NbN(100), starting from the clean surface, with 2.6 N per nm² each exchanged for 3 F, reaction N(surface) + 3 HF(g) → 3 F(surface) + NH3(g), 0.78 nm² supercell; r2SCAN+rVV10 (remark: not checked against measurements); mean reaction energy (from zero up to this coverage): -3.80 eV; mean reaction energy (from 1.3 per nm² up to this coverage): -3.29 eV
(2×2)-O/Ir(111) (¼ ML, fcc hollow) after adsorption of 3.9 F per nm², reaction HF(g) → F(surface) + 1/2 H2(g), 1.02 nm² supercell; rev-vdW-DF2//r2SCAN+rVV10 (remark: r2SCAN+rVV10 missed its lab check); mean reaction energy (from zero up to this coverage): 0.22 eV
initially bare Si0.5Ge0.5(100), with buckled dimers (p(2×2)), after adsorbing 9.8 Cl per nm², reaction HCl(g) → Cl(surface) + 1/2 H2(g), 1.23 nm² cell; HSE06//r2SCAN+rVV10 (remark: r2SCAN+rVV10 missed its lab check on metals; a rebuilt layer, which a real surface needn't reach; one random arrangement of the alloy); mean reaction energy (from zero up to this coverage): -1.03 eV
initially unpassivated niobium (110) surface with sulfur adsorbed to an areal density of 4.3 atoms/nm², reaction 1/2 S2(g) → S(surface), 0.92 nm² supercell; RPBE//r2SCAN+rVV10 (remark: r2SCAN+rVV10 missed its lab check); mean reaction energy (from zero up to this coverage): -3.68 eV; mean reaction energy (from 3.3 per nm² up to this coverage): -3.63 eV
β-Si3N4 (10-10) facet taken from the bare state to a loading of 2.3 adsorbed HBr per nm², reaction HBr(g) → HBr(surface, split or whole), 1.32 nm² supercell; rev-vdW-DF2//r2SCAN+rVV10 (remark: not checked against measurements; a rebuilt layer, which a real surface needn't reach); mean reaction energy (from zero up to this coverage): -4.08 eV; mean reaction energy (from 1.5 per nm² up to this coverage): -4.17 eV
initially bare rutile GeO2(110), after replacing 5.6 O per nm² by 2 Br each, reaction O(surface) + Br2(g) → 2 Br(surface) + 1/2 O2(g), 1.07 nm² cell; RPBE//r2SCAN+rVV10 (remark: not checked against measurements; a rebuilt layer, which a real surface needn't reach; sensitive to the slab's thickness); mean reaction energy (from zero up to this coverage): 0.36 eV
4H-SiC(0001) terminated by one H per top-layer Si atom, after adsorption of 4.1 HCl nm⁻², reaction HCl(g) → HCl(surface, split or whole), 0.98 nm² supercell; HSE06//r2SCAN+rVV10 (remark: r2SCAN+rVV10 missed its lab check on metals; a rebuilt layer, which a real surface needn't reach; on the hexagonally stacked one of this polytype's two terraces); mean reaction energy (from zero up to this coverage): -0.45 eV; mean reaction energy (from 3.1 per nm² up to this coverage): -0.60 eV
initially unpassivated palladium (111) surface with chlorine adsorbed to an areal density of 5.1 atoms/nm², reaction Cl(g) → Cl(surface), 0.79 nm² supercell; RPBE//r2SCAN+rVV10 (remark: r2SCAN+rVV10 missed its lab check; its electronic state is in doubt; r2SCAN+rVV10's magnetism here may be an artefact); mean reaction energy (from zero up to this coverage): -2.53 eV
hydroxylated monoclinic ZrO2(001), with 7.5 bridging OH per nm², after replacing 5.6 OH per nm² by Br, reaction OH(surface) + HBr(g) → Br(surface) + H2O(g), 1.07 nm² supercell; rev-vdW-DF2//r2SCAN+rVV10 (remark: not checked against measurements); mean reaction energy (from zero up to this coverage): 0.04 eV; mean reaction energy (from 3.7 per nm² up to this coverage): 0.12 eV
initially bare MgO(100), after adsorbing 5.7 HBr per nm², reaction HBr(g) → HBr(surface, split or whole), 1.41 nm² cell; RPBE//r2SCAN+rVV10 (remark: not checked against measurements; a rebuilt layer, which a real surface needn't reach); mean reaction energy (from 2.8 per nm² up to this coverage): -0.56 eV
GaN(10-10) with one NH2 on each top Ga and one H on each top N, after 6.1 NH2 per nm² are replaced by Br, reaction NH2(surface) + 1/2 Br2(g) → Br(surface) + 1/2 N2(g) + H2(g), 0.99 nm² supercell; rev-vdW-DF2//r2SCAN+rVV10 (remark: not checked against measurements); mean reaction energy (from zero up to this coverage): -0.42 eV
clean ZrN(100) surface after uptake of 1.2 I atoms/nm², reaction 1/2 I2(g) → I(surface), 0.84 nm² supercell; rev-vdW-DF2//r2SCAN+rVV10 (remark: not checked against measurements); mean reaction energy (from zero up to this coverage): -2.44 eV